unsupported 6-cation-layer slab model of the rutile (P42/mnm) GeO2 (110) surface, 2×1 cell, bare, doped with 1 Si for Ge per 36 Å² cell, dopants in the second cation layer; r2SCAN+rVV10 (remark: not checked against measurements); solution energy (taking up α-cristobalite and giving off rutile GeO2): 0.484 eV per Si; ΔE_vac(doped) − ΔE_vac(undoped) with ΔE_vac taken as dopant-side face minus far face: 0.06 eV